Computed values

Q: What does transition-state theory on rev-vdW-DF2//r²SCAN+rVV10 give for MoCl5 adsorbed on a full inhibitor layer of ethanol (bound by EtOH → C2H5O* + ½ H2; 6.7 per nm²) on clean TiN (100) facet (supercell area of 1.78 nm²) (remark: not checked against measurements; each molecule is taken to wait as the bound ion; the adsorbed precursor is ionized, so this holds only at about one per cell; with estimated vibrations)?
A: The Arrhenius activation energy for molecular desorption (400 °C) is 1.08 eV, the log10 of the rate constant for non-dissociative desorption in s⁻¹ at 250 °C is 6.4, the log10 of the rate constant for non-dissociative desorption in s⁻¹ at 400 °C is 8.7 and the log10 of the rate constant for non-dissociative desorption in s⁻¹ at 550 °C is 10.2.

Q: What does r²SCAN+rVV10 give for the etch step (*Si)2(*SiH)SiF + HF(g) + HF(g) → (*Si)2SiF2 + *SiH2 + HF(g) (HF breaking the Si-Si dimer bond, with a second HF as the proton's relay) on dimer-reconstructed Si(100)-(2×1) surface with each dimer atom capped by one H (cell area 1.18 nm²)?
A: The zero-point energy contribution to the activation energy from the adsorbed state is -0.12 eV, the zero-point energy correction to the transition-state energy, relative to the separated reactants is 0.03 eV and the ZPVE correction to the pre-reaction co-adsorption energy of both molecules is 0.15 eV.

Task: estimate the ωB97M-V/SMD//B3LYP-D4 result for the first transition state in the aqueous cleavage of the Si-Cl bond of SiCl2(OH)-Cl by HF2⁻ (3 further explicit waters, etchant at 1 mol/L, associative path; at this point: Si-F forms and H transfer).
Answer: Wiberg bond index of the Si–Cl bond to the leaving group 0.84, q_IAO(central Si) 1.41 e, partial charge on the leaving chlorine from intrinsic atomic orbital analysis -0.35 e and Wiberg index for the partially formed Si-F bond 0.16

Q: What does r2SCAN give for a vacancy–Li defect pair (V_Zn–Li_Zn) in wurtzite zinc(II) oxide (minimum-energy configuration at every charge state) (remark: not checked against measurements)?
A: The minimum principal component of the elastic dipole tensor, charge state -1, Fermi level at the valence band maximum (positive for expansion) is -4.7 eV, the elastic dipole P_mid (intermediate eigenvalue, positive for outward expansion of the crystal), charge -1, E_F = VBM is -3.6 eV and the largest principal value of the elastic dipole tensor in charge state -1 with the Fermi level at the VBM (positive for lattice expansion) is -3.2 eV.

Task: estimate the ωB97M-V/SMD//B3LYP-D4 with no outer waters result for the aqueous conversion of [Zr(C10H12N2O8)(H2O)2] (dodecahedral, singlet, ligand bound by 2 amine N and 4 carboxyl O) to [Zr(C10H12N2O8)(H2O)] (pentagonal bipyramidal, singlet, ligand bound by 2 amine N and 4 carboxyl O) (balanced by liquid water; ligand, in any protonation state: ethylenediaminetetraacetate) (remark: not checked against measurements).
Answer: change in standard Gibbs free energy at 25 °C 16.0 kJ/mol

Task: estimate the r²SCAN+rVV10//rev-vdW-DF2 result for CH3Cl_ads on ruthenium (0001) (remark: the same calculation in rev-vdW-DF2 missed its lab check).
Answer: E_ad (negative = bound) -0.80 eV and ΔE_form with CH4, HCl and H2 gases as the energy reference 0.14 eV

Task: estimate the r²SCAN on r²SCAN+rVV10 geometries result for a surface Ni atom (bonded to H, 6 Al and 4 Ni, and to B of the adsorbate; 0.1 Å below the adsorbate-free surface's top heavy atom) beside reacted B2H6 (split into B2H5 (on Al and Ni) and H (on Ni)) on clean (110)-oriented NiAl surface (at a coverage of 1.08/nm²) (remark: other products may be lower).
Answer: Bader effective charge of nickel in the ground state -1.34 e and Bader charge of Ni with the core hole (hole charge included) -0.60 e

Q: What does TASK on r²SCAN geometries give for SnO2 (P42/mnm) with F on 1.04% of the O sites (5.7×10²⁰ cm⁻³) (periodic array of neutral dopants, at the undoped r2SCAN lattice, no spin-orbit coupling) (remark: not checked against measurements)?
A: The Fermi level position above the CBM (pristine host, same electron density, compensating jellium) is 0.829 eV.

Task: estimate the r²SCAN+rVV10//rev-vdW-DF2 result for SiClN(CH3)2(ads) → SiN(CH3)2(ads) + Cl(ads) on Si-terminated IrSi(011) (axes b < a < c) (remark: not checked against measurements).
Answer: ΔE_rxn (species adsorbed separately) 0.46 eV

Q: What does RPBE give for a 2-atom Ru cluster on Ir(111) (unreacted with the surface) (remark: the same calculation in r2SCAN+rVV10 missed its lab check)?
A: The energy of the heaped or upright form less the flat-lying form is 2.20 eV.

Task: estimate the transition-state theory on PBE0-D3(BJ) result for the gas-phase reaction PdCp(allyl) + HF → PdCpF + propene (remark: not checked against measurements; the saddle lies below the separated products; a ground state's spin is unsure; the products need a change of spin; the barrier from the reactants' complex may be much higher).
Answer: base-10 logarithm of the per-molecule reaction rate in s⁻¹ at 200 °C and p(co-reactant) = 100 Pa -5.5, base-10 logarithm of the per-molecule reaction rate in s⁻¹ at 300 °C and p(co-reactant) = 100 Pa -4.1 and base-10 logarithm of the per-molecule reaction rate in s⁻¹ at 400 °C and p(co-reactant) = 100 Pa -3.0

Q: What does PBEsol (partly with r²SCAN force constants) + T-matrix and Boltzmann transport give for a substitutional Ru impurity at the Ga site (Ru_Ga) in cubic gallium(III) arsenide (q = +1, defect density 1×10²⁰ cm⁻³, RTA at 300 K, without phonon-carrier scattering) (remark: the same calculation in r2SCAN missed its lab check on dopants that give free carriers; the defect's scattering is probably a little low; from a small supercell, whose images affect the defect strongly)?
A: The phonon frequency at 50% cumulative lattice thermal conductivity is 1.5 THz and the mean free path below which phonons carry 50% of the heat is 250 nm.

Task: estimate the r²SCAN+rVV10 result for rock-salt Al0.75Sc0.25N doped with 12.5 at.% B (cation basis) (fully relaxed Al30Sc12B6N48 supercell, one special quasi-random structure).
Answer: mean Bader charge on Al atoms 2.52 e, mean Bader charge on Sc atoms 1.90 e, mean Bader charge on B atoms 2.25 e and mean Bader charge on N atoms -2.33 e

Q: What does CCSD(T)//ωB97X-D3(BJ) give for gaseous WOI2 (name: diiodooxotungsten) (remark: not checked against measurements; probably a little low, as the bonds to iodine come out too short)?
A: The vertical electron affinity (VEA) is 2.04 eV and the negative-ion vertical detachment energy is 2.14 eV.

Task: estimate the r²SCAN+rVV10 result for a full inhibitor layer of aniline (bound by aniline + OH* → C6H6N* + H2O) on OH-terminated amorphous HfO2 (6.7 OH nm⁻²) (1.19 nm² periodic slab, molecular surface concentration 4.2 nm⁻²) (remark: one patch of a glass that a learned potential made; the full layer is unfavourable at 200 °C and 100 Pa).
Answer: top of the occupied states of the slab on the absolute (vacuum) energy scale -4.64 eV and E_CBM − E_vac of the slab -1.80 eV

Task: estimate the r2SCAN result for nonpolar layered hexagonal AlN in which the layers are held flat, beryllium substitutes for 6.25% of the cations and 2.08% of the nitrogen sites are left empty to compensate (fully relaxed Al45Be3N47 supercell, one special quasi-random structure) (remark: not checked against measurements).
Answer: lattice constant a 3.280 Å and c lattice parameter 4.143 Å

Task: estimate the HSE06 on r²SCAN geometries result for an O atom (bonded to 3 In; 1.84 Å from the defect) at interstitial H (charge +1; as a hydroxyl; nearest metals In at 2.7 Å, In at 2.7 Å, In at 2.8 Å, In at 3.1 Å and In at 3.3 Å) in amorphous-phase In2O3 (remark: such values missed their lab check; a learned potential made the glass; includes a lasting rearrangement of the glass).
Answer: oxygen-17 quadrupolar coupling C_Q -4.24 MHz

Q: What does r2SCAN give for HfO2 in the tetragonal P42/nmc structure with Ga replacing 18.8% of the cations, charge-balanced by vacancies on 4.69% of the O sites (fully relaxed Hf26Ga6O61 supercell, one special quasi-random structure) (remark: not checked against measurements; the tetragonal cell is distorted, and is tetragonal only on average)?
A: The one third of the trace of the optical dielectric tensor is 4.49.

Q: What does TASK on r²SCAN+rVV10 geometries give for tetragonal (P4mm) PbZr0.5Ti0.5O3(001) sandwiched between SrO-terminated SrMoO3(001) electrodes under short-circuit conditions (17 cation planes thick, ending in (Zr,Ti)O2, ordered alloy, cubic perovskite SrMoO3 strained to fit the film, abrupt single-domain model) (remark: not checked against measurements; carriers spilled into the film in r2SCAN+rVV10, so barriers and fields reflect a pinned band edge, not the interface)?
A: The electric field in the film perpendicular to the interfaces (positive in the polarisation direction) is -6.5 MV/cm.

Task: estimate the ωB97X-D3(BJ) result for gaseous TeMe(vinyl) (name: methyl(vinyl)tellurium).
Answer: stockholder (Hirshfeld) charge on Te 0.11 e, methyl ligand charge (Hirshfeld) -0.02 e and q_Hirshfeld(vinyl) -0.10 e

Task: estimate the r2SCAN result for cadmium(II) telluride (F-43m, cubic) (under [100] uniaxial tensile stress) (remark: past the first instability in r2SCAN).
Answer: [010] lateral strain at a longitudinal tensile strain of 32.5% -9.1 %, [010] lateral strain at a longitudinal tensile strain of 35% -9.5 %, [010] lateral strain at a longitudinal tensile strain of 37.5% -9.8 %, [010] lateral strain at a longitudinal tensile strain of 40% -10.2 %, [010] lateral strain at a longitudinal tensile strain of 42.5% -11.0 % and [010] lateral strain at a longitudinal tensile strain of 45% -11.8 %

Task: estimate the LC-ωPBE-D3(BJ)/SMD//B3LYP-D4 result for aqueous Si–N hydrolysis (cluster: Si(CH3)(OH)2-NHSiH3, model for: SiCN, reagent: H2O, assisting species: H3PO4) (3 added explicit waters, c(etchant) = 1 mol/L, along the associative path) (remark: this method missed its lab check; the change with temperature is unreliable; ωB97M-V's Si-N barriers are far below those from measured etch rates).
Answer: log10 of the Eyring rate constant per bond (s⁻¹) at 80 °C and 1 M etchant 4.4 and log10 of the Eyring rate constant per bond (s⁻¹) at 160 °C and 1 M etchant 3.9

Task: estimate the ωB97M-V/SMD//B3LYP-D4 with 12 explicit outer waters plus a DLPNO-CCSD(T) correction found without them result for the acid dissociation [Sb(OH)2(H2O)2]⁺(aq) ⇌ [Sb(OH)3](aq) + H2O + H⁺(aq) (remark: the same calculation in ωB97M-V/SMD missed its lab check; the method's mean absolute error on like measurements is 1.9 log units).
Answer: pK_a at 25 °C 0.5

Q: What does CCSD(T)//ωB97X-D3(BJ) give for dissociative electron attachment to gas-phase GaF(OH)2 yielding F⁻ and Ga(OH)2 (remark: not checked against measurements)?
A: The minimum energy thermochemically required for the reaction at 0 K is 2.11 eV.